According to r2SCAN meta-GGA, FeYC$_2$ [Amm2] has a density of states at the Fermi level of 0.037 per eV per atom.

At the r2SCAN meta-GGA level, SrSnSi [C2/m] shows an ω$_p$ of 1.52 eV, a square root of the mean-square Fermi velocity of 4.81 ×10⁵ m/s, a product of resistivity and mean free path of 106 ×10⁻¹⁶ Ω m², a smallest principal plasma frequency of 1.01 eV, a largest intraband plasma frequency of 1.93 eV and a best-axis ρλ of 70.4 ×10⁻¹⁶ Ω m².

According to r²SCAN+U, V$_2$MnO$_4$ [P2$_1$/c] has a calculated E$_g$ of 1.2 eV.

At the r2SCAN meta-GGA level, Ga$_3$Pt$_4$TiSr$_2$ [P$\bar{4}$m2] shows a formation energy from the elements of -0.9 eV atom⁻¹.

According to r²SCAN+rVV10, BaBeCl4 [P21/m] has a number of 5p electrons per barium atom in filled states of 6.0, an occupied Ba 5p band centre relative to the VBM of -10.54 eV, a number of 3p electrons per chlorine atom in filled states of 5.6 and an occupied Cl 3p band centre relative to the VBM of -1.33 eV.

At the r2SCAN meta-GGA level, Ga$_3$InAu$_4$Sr$_2$ [P$\bar{4}$m2] shows a bulk modulus of 75 GPa.

At the r²SCAN+rVV10 level, PuRbTe$_4$ [P4/nbm] shows an atomic volume of 36 A^3/atom.

According to r2SCAN meta-GGA, CuMo$_3$Ti$_4$ [Pmmm] has an average net Bader charge per Ti atom of 1.12 e, an average net Bader charge per Mo atom of -1.12 e and an average net Bader charge per Cu atom of -1.13 e.